Q: What does HSE give for a pair made of a chlorine substitutional on oxygen and a fluorine substitutional on oxygen (Cl$_\text{O}$–F$_\text{O}$) in alpha-Al$_{2}$O$_{3}$ (charge state +1, total spin 1/2, approximate point group C1) (remark: this charge is never the stable one)?
A: The net spin on all the Al atoms is 0.53 electrons, the net spin on all the Cl atoms is 0.02 electrons, the net spin on all the F atoms is 0.15 electrons and the net spin on all the O atoms is 0.30 electrons.